Simulation summary

[hybrid DFT (HSE06)] Pb4PtS4Se [R-3m]: formation energy per atom = -0.37 eV atom⁻¹
[DFT-PBEsol] LiCa2NTe [P4/mmm]: formation energy per atom = -1.16 eV atom⁻¹
[PBEsol+SOC] KNaAl2Po3Te [C2] (remark: doubtful: it includes the strain energy of another functional's geometry): formation energy per atom = -0.45 eV atom⁻¹
[SevenNet-l3i5 (machine-learned potential)] Rb2O [P-3m1]: formation energy per atom = -0.93 eV atom⁻¹ [expt.: Rb2O (Fm-3m): formation enthalpy -78.9 kcal/mol (marked doubtful in source)]
[DFT-PBEsol] Ba4Mg4Cu3Ag [I4mm]: formation energy per atom = -0.05 eV atom⁻¹
[SevenNet-0 (machine-learned potential)] ScKTe2 [R3m]: formation energy per atom = -1.21 eV atom⁻¹
[DFT (LDA)] Na2LiTaO4 [Cm]: formation energy per atom = -2.59 eV atom⁻¹
[DFT (r2SCAN)] RaSrSe2 [R-3m]: formation energy per atom = -2.29 eV atom⁻¹
[DFT (LDA)] CsGaS2 [R-3m]: formation energy per atom = -0.94 eV atom⁻¹
[BLYP] BeCuAgGeSe4 [I-4]: formation energy per atom = -0.36 eV atom⁻¹
[PET-OMat-S (machine-learned potential)] Cd3TeS2 [C2]: formation energy per atom = -0.45 eV atom⁻¹
[DFT-PBEsol] BiCrF6 [R-3]: formation energy per atom = -2.49 eV atom⁻¹